{"compound": "clean Cu(111)", "system": "C atom (bonded to H, 2 C and Ru; one of 5 alike) of intact adsorbed RuCpEt(CO)2, coverage 1.14 per nm²", "method": "r2SCAN ΔSCF on r2SCAN+rVV10 geometries", "remark": "its lab check passed, but had no case like this; a charge-transfer final state, so the main line may lie higher", "C 1s binding energy (referenced to the Fermi level, calibrated to one measured line) [eV]": 285.27}
{"compound": "6-atom Fe nucleus on a substrate-free MoS₂ monolayer with one S vacancy for every 16 top S sites", "system": "lowest form found, unreacted with the surface", "method": "HSE06+D3(BJ)//r2SCAN+rVV10", "remark": "the same calculation in r2SCAN+rVV10 missed its lab check; each separated part has a vacancy of its own; rests on an intact structure that is metastable against reacting with the surface; the program warned about an electronic state", "energy required to break up into separate 4- and 2-atom clusters on the surface [eV]": -0.46}
{"compound": "second transition state in the aqueous cleavage of the Si-Si bond of SiH(OSiH3)2-SiH3 (a cluster model of silicon's native oxide) by NH2O⁻", "system": "3 further explicit waters, etchant at 1 mol/L, associative path; at this point: Si-Si breaks", "method": "B3LYP-D4/C-PCM", "Si(central)–Si(leaving) bond length [angstrom]": 3.043, "magnitude of the imaginary vibrational frequency [1/cm]": 67}
{"compound": "Ru(cymene)(chd) adsorbed on Ru(0001) precovered with 5.0 O per nm²", "system": "1.59 nm² cell, chd: 1,3-cyclohexadiene, cymene: p-cymene", "method": "r2SCAN+rVV10//rev-vdW-DF2", "remark": "the same calculation in rev-vdW-DF2 missed its lab check on clean surfaces", "binding energy to the surface (negative if bound) [eV]": -1.81, "change in E_ads with respect to the pristine surface (positive = less strongly bound) [eV]": 0.53}
{"compound": "Y- and F-doped o-Hf₀.₅Zr₀.₅O₂ (Pca2₁), Y on 12.5% of cation sites and F on 6.25% of anion sites", "system": "stress-free, one quasi-random Hf14Zr14Y4O60F4 cell", "method": "r2SCAN+rVV10", "remark": "not checked against measurements", "lattice parameter a [angstrom]": 5.284, "b-axis lattice parameter [angstrom]": 5.082, "unit-cell dimension along the c axis [angstrom]": 5.115}
{"compound": "amorphous SiO2 with 4.1 OH per nm²", "system": "band of the bend of OH bonded to Si (mixed with the motion of the slab's own bonds; the 3rd highest in wavenumber of 3 such; one mode per cell) at the reacting site before the step O-H* + Hf(NEtMe)4 → O-Hf(NEtMe)3* + HNEtMe, 1.5 nm² cell", "method": "GGA-PBEsol", "remark": "such values missed their lab check in r2SCAN+rVV10; one small patch, and a learned potential made the glass; less sure, as it couples to atoms that were held", "vibrational frequency in the harmonic approximation [1/cm]": 814}
{"compound": "atomic hydrogen on the aluminum/rhodium-terminated RhAl(110) surface precovered with oxygen at 8.9 atoms/nm²", "system": "1.01 nm² cell", "method": "rev-vdW-DF2", "remark": "this method missed its lab check on clean surfaces; the surface itself rearranges; may include a further rebuilding of the surface", "formation energy with H₂(g) as the reference state [eV]": -0.27, "change in E_ads with respect to the pristine surface (positive = less strongly bound) [eV]": 0.22}
{"compound": "reaction Ni(iPr-amd)2(g) + 2 SiH3N(CH3)2(g) → NiSi2(s) + 7 C2H4(g) + 6 HCN(g) + 9 H2(g)", "system": "iPr-amd: N,N'-diisopropylacetamidinate", "method": "optB88-vdW//rev-vdW-DF2", "remark": "this method missed its lab check, putting depositions too far uphill", "electronic reaction energy ΔE_r [eV]": 15.84, "reaction free energy ΔG(T = 200 °C, p_i = 1 bar for each gas) [eV]": 0.26, "reaction free energy ΔG(T = 300 °C, p_i = 1 bar for each gas) [eV]": -2.47, "reaction free energy ΔG(T = 400 °C, p_i = 1 bar for each gas) [eV]": -5.20}
{"compound": "intergranular diffusion of Ru along the Σ5 (210)[001] symmetrical tilt boundary in fcc Rh", "method": "r²SCAN", "remark": "this method missed its lab check", "energy of substitutional Ru above the most favourable Ru configuration there [eV]": 0.00, "ΔE of the Ru interstitial or interstitialcy vs. the most stable Ru configuration there [eV]": 1.23}
{"compound": "N on O's site near the interface of amorphous HfO2 on amorphous In3GaZn2O8", "system": "0.5 Å into the amorphous In3GaZn2O8 from interface 1, at a site bonded to 1 Ga + 1 Hf + 1 Zn, Fermi level at the VBM of amorphous In3GaZn2O8, against N2 molecules and O2 molecules", "method": "HSE", "remark": "one site in one model; includes a wider rearrangement of the stack; not converged with the cell's size; not checked against measurements", "E_form(q = +5) [eV]": -3.01, "E_form(q = +3) [eV]": 0.49, "E_form(q = +2) [eV]": 2.14}
{"compound": "HfSiO4", "space_group": "I41/amd", "system": "B on Si's site next to N on O's site, charge +3, spin 1/2, about C1 symmetry, nucleus: B with 4 O at 1.41 to 1.62 Å, part of the defect, 2.82 Å from the atom with the most spin", "method": "HSE", "boron-11 quadrupole coupling constant (QCC) [MHz]": -2.00, "asymmetry parameter of the electric-field-gradient (EFG) tensor": 0.56, "N↑ − N↓ in the atom's Voronoi cell [electrons]": 0.000}
{"compound": "(0001)-cut slab of B4 (wurtzite, P63mc) GaN with 6 cationic layers and vacuum on both sides", "system": "2×2 cell, with 2 × (OH⁻ added on the positive face and H⁺ added on the negative face) per 35 Å² cell", "method": "r2SCAN+rVV10", "remark": "not checked against measurements", "polar displacement at the film center normalized to the bulk value (along the bulk polar direction) [%]": 87, "absolute in-plane polar displacement of the cations with respect to the anions at mid-film [angstrom]": 0.001, "relative cation–anion displacement at the centre of the film (positive for cations shifted towards the positive surface) [angstrom]": 0.555}
{"compound": "carbon substituting for oxygen together with added hydrogen near the amorphous HfO₂/amorphous InGaZnO₄ interface", "system": "1.0 Å into the amorphous InGaZnO4 from interface 2", "method": "r²SCAN", "remark": "one site in one model; a metastable level in HSE06; the glass itself may hold the carrier; the same calculation in HSE06 missed its lab check", "+2/+1 trap level above the valence band edge of amorphous InGaZnO₄ [eV]": 1.49, "0/-1 trap level above the valence band edge of amorphous InGaZnO₄ [eV]": 1.38}
{"compound": "monoclinic HfO₂", "system": "Nb–N complex (Nb_{Hf}–Nᵢ), charge +1, spin 1/2, about C1 symmetry, nucleus: Nb with 7 O at 1.98 to 2.29 Å and 1 N at 2.09 Å, part of the defect, 2.09 Å from the atom with the most spin", "method": "r2SCAN on HSE06 geometries", "remark": "this charge is never the stable one", "N↑ − N↓ in the atom's Voronoi cell [electrons]": -0.024}
{"compound": "clean (101) facet of anatase-phase TiO₂", "system": "ordered monolayer of the phosphonic acid C12H24F3O3P (R-PO(OH)2 → RPO3H* + H*, R = 12,12,12-trifluorododecyl, H* on a surface anion), 3.45 molecules per nm², 2 per cell", "method": "r2SCAN+rVV10 on rev-vdW-DF2 geometries", "remark": "this kind of calculation missed its lab check; such changes were mostly too negative", "change in work function after coating, taken as the vacuum-level step with band bending neglected [eV]": 0.03}
{"compound": "a-InZnO (In:Zn = 5:1)", "system": "H atom (of a hydroxyl; nearest O at 0.970 and 2.03 Å; its O has In at 2.26 Å (which has 6 O), In at 2.38 Å (6 O), In at 2.46 Å (6 O)) at interstitial H (charge -1; as a hydroxyl; nearest metals In at 2.5 Å, In at 2.5 Å, In at 2.6 Å, In at 2.9 Å and In at 2.9 Å)", "method": "r²SCAN", "remark": "such values missed their lab check, which had only other elements; a learned potential made the glass; the structure isn't a minimum in HSE06; it may ionize in a larger cell; metals trap two of the electrons, and in HSE06 such forms are almost never as stable as charge +1; includes a lasting rearrangement of the glass", "²H quadrupole coupling C_Q (eQV_zz/h) [MHz]": 0.277, "EFG tensor asymmetry": 0.03}